Calculated properties

| Compound | System | Theory | Remark | Result |
|---|---|---|---|---|
| loss of one O atom from adsorbed IrO3 to the Ir(111) surface, leaving IrO2* and O* | - | optB88-vdW//rev-vdW-DF2 | the same calculation in rev-vdW-DF2 missed its lab check | E_a from the adsorbed reactant 0.32 eV |
| reaction NH3* → NH2* + H* on Ru(0001) precovered with 1.9 chd per nm² | 1.59 nm² cell, chd: 1,3-cyclohexadiene | optB88-vdW//rev-vdW-DF2 | the same calculation in rev-vdW-DF2 missed its lab check on clean surfaces' barriers | E_a from the adsorbed reactant 1.12 eV; reverse activation energy relative to the separately adsorbed products 1.36 eV |
| the reaction AlHCl2* → AlHCl* + Cl* on W(110) | - | r2SCAN+rVV10//rev-vdW-DF2 | the same calculation in rev-vdW-DF2 missed its lab check | E_a from the adsorbed reactant 0.01 eV; apparent activation energy relative to the gas-phase reactant -3.37 eV |
| decomposition of adsorbed CH3CO to adsorbed CH3 and adsorbed CO on the Mo(111) surface | - | RPBE//rev-vdW-DF2 | - | E_a from the adsorbed reactant 0.68 eV |
| dissociation step CHNH2(a) → NH2(a) + CH(a) on the Si-terminated C49-TiSi2(021) slab (bulk cell with a < c < b) | - | RPBE//rev-vdW-DF2 | - | E_a from the adsorbed reactant 1.04 eV |
| the reaction SiH2* → SiH* + H* on Rh(111) | - | RPBE//rev-vdW-DF2 | a bond is so stretched that an adsorbate may be little more than its pieces; further bonds break past the saddle | E_a from the adsorbed reactant 0.00 eV |
| the reaction Si2H6* → 2 SiH3* on Si-terminated MnP-type RhSi(011) (axes b < a < c) | - | rev-vdW-DF2 | this method missed its lab check; the barrier may be far too high, as the path may not begin at the reactant's lowest pose; only an estimate, as no saddle converged | E_a from the adsorbed reactant 0.63 eV; apparent activation energy relative to the gas-phase reactant -0.23 eV |
| the reaction PO* → O* + P* on Ni-terminated δ-Ni2Si(100) (axes b < a < c) | - | optB88-vdW//rev-vdW-DF2 | the same calculation in rev-vdW-DF2 missed its lab check | E_a from the adsorbed reactant 0.09 eV |
| scission of surface-bound CCCC to 2 surface C2 on the silicon-terminated (112) facet of tetragonal MoSi2 | - | optB88-vdW//rev-vdW-DF2 | the same calculation in rev-vdW-DF2 missed its lab check; the saddle has no imaginary mode on a rigid slab; the surface itself rearranges; the barrier may be too low, as DFT didn't follow the whole path | E_a from the adsorbed reactant 1.79 eV |
| the reaction CH3Cl* → CH3* + Cl* on Al/Sc-terminated Al3Sc(111) | - | r2SCAN+rVV10//rev-vdW-DF2 | the same calculation in rev-vdW-DF2 missed its lab check | E_a from the adsorbed reactant 0.51 eV; apparent activation energy relative to the gas-phase reactant -0.12 eV |
| reaction ZrCpCl2* → ZrCpCl* + Cl* on Si-terminated ZrSi2(021) (axes c < a < b) | - | rev-vdW-DF2 | this method missed its lab check | E_a from the adsorbed reactant 0.78 eV |
| the reaction Al(N(CH3)2)2(Me-amd)* → Al(N(CH3)2)(Me-amd)* + N(CH3)2* on Al-terminated θ-CuAl2(001) | Me-amd: N,N'-dimethylacetamidinate | rev-vdW-DF2 | this method missed its lab check | E_a from the adsorbed reactant 1.08 eV; apparent activation energy relative to the gas-phase reactant -1.49 eV |
| the reaction HN(CH3)2* → N(CH3)2* + H* on Si-terminated CoSi2(111) | - | optB88-vdW//rev-vdW-DF2 | the same calculation in rev-vdW-DF2 missed its lab check | E_a from the adsorbed reactant 0.96 eV; apparent activation energy relative to the gas-phase reactant -0.29 eV |
| loss of one N atom from adsorbed HCN to the Co(0001) surface, leaving CH* and N* | - | rev-vdW-DF2 | this method missed its lab check | E_a from the adsorbed reactant 1.21 eV; apparent activation energy relative to the gas-phase reactant -0.70 eV |
| the reaction Al(C2H5)2(Cp)* → Al(C2H5)(Cp)* + C2H5* on Al/Ni-terminated NiAl(110) | - | RPBE//rev-vdW-DF2 | the reactant is unbound in this method, so this means little | E_a from the adsorbed reactant 0.04 eV |
| reaction Ru(chd)(CO)2* → Ru(chd)(CO)* + CO* on Ru/Si-terminated CsCl-type RuSi(110) | chd: 1,3-cyclohexadiene | r2SCAN+rVV10//rev-vdW-DF2 | the same calculation in rev-vdW-DF2 missed its lab check | E_a from the adsorbed reactant 0.14 eV |